DFT results

Al<sub>3</sub>NAs<sub>2</sub> (I-4m2) was studied in HSE06@PBE, where its computed smallest valence-to-conduction band gap at the same k-point equals 0.985 eV.